{"compound": "CaPt5", "space_group": "P6/mmm", "method": "RPBE", "remark": "not checked against measurements", "EPC constant λ": 0.359, "transport e-ph coupling strength in the a direction, λtr,a": 0.397, "c-axis transport electron–phonon coupling constant": 0.385, "logarithmically averaged phonon energy ħω_log [meV]": 9.43}
{"compound": "gas-phase reaction CoBr2 + SiH4 → CoHBr + SiH3Br", "method": "PBE0-D3(BJ)", "magnitude of the imaginary vibrational frequency at the first-order saddle point [cm^-1]": 120, "internuclear distance of the partially broken Si-H bond in the activated complex [Å]": 1.763, "internuclear distance of the partially broken Co-Br bond in the activated complex [Å]": 2.395, "dTS(Co-H), forming bond [Å]": 1.640, "dTS(Br-Si), forming bond [Å]": 2.493}
{"compound": "adsorbate-free Ru (0001) facet", "system": "surface Ru atom (bonded to 9 Ru, and to N of the adsorbate; 0.1 Å above the adsorbate-free surface's top heavy atom; one of 2 alike) beside the adsorbed product of the step Hf(NMe2)4 → Hf(NMe2)3* + NMe2*, coverage 0.99 per nm²", "method": "r²SCAN+rVV10", "remark": "the product may have lower forms", "smallest bonded Ru–Ru distance [Å]": 2.58, "d_max(Ru–Ru) [Å]": 2.81, "bond length between surface Ru and adsorbate N [Å]": 2.21}
{"compound": "methylated amorphous SiO2 with 2.8 Si-CH3/nm² and 1.4 OH/nm² (model of SiOCH)", "system": "reaction EtOH → OEt* + H* (by O-H scission, opening one of the surface's Si-O bonds; EtOH = ethanol), 1.45 nm² cell", "method": "HSE06-D3(BJ)//r²SCAN+rVV10", "remark": "not checked against measurements; one patch of a glass that a learned potential made; the slab may have a lower form", "energy of the adsorbed products relative to the separated reactants [eV]": -0.83}
{"compound": "reactant complex of the gas-phase oxidative addition Ru(cod)(CO)2 + NH3 → RuH(NH2)(cod)(CO)2", "system": "singlet; cod: 1,5-cyclooctadiene", "method": "PW6B95-D3(BJ)//ωB97X-D3(BJ)", "remark": "not checked against measurements", "H_rel (298 K, separated reactants as zero) [kJ/mol]": -58.7}
{"compound": "wurtzite GaN containing 16.7 at.% gadolinium relative to total cations", "system": "(0001) film at +1% biaxial strain, one quasi-random Ga40Gd8N48 cell, single domain", "method": "LDA", "remark": "not checked against measurements", "stiffness coefficient C11 [GPa]": 276, "stiffness coefficient C12 [GPa]": 124, "stiffness coefficient C13 [GPa]": 112, "stiffness coefficient C33 [GPa]": 275, "stiffness coefficient C44 [GPa]": 77}
{"compound": "gaseous CHFBr", "system": "name: bromofluoromethyl radical", "method": "ωB97X-D3(BJ)", "carbon–hydrogen distance [Å]": 1.086, "carbon–fluorine distance [Å]": 1.331, "carbon–bromine distance [Å]": 1.861, "∠Br–C–F [°]": 115, "∠Br–C–H [°]": 117, "∠F–C–H [°]": 114}
{"compound": "decomposition of chemisorbed or physisorbed CH3CH2CH2CH to surface-bound CH3CH2CH2C and H on N/Ti-terminated TiN(100)", "method": "rev-vdW-DF2", "carbon-hydrogen distance in the activated complex (bond being broken) [Å]": 1.53, "magnitude of the imaginary vibrational wavenumber at the saddle point, slab kept rigid [cm^-1]": 1027, "net adsorbate charge at the transition state from Bader analysis [e]": 0.02, "zero-point energy contribution to the forward activation barrier [eV]": -0.13}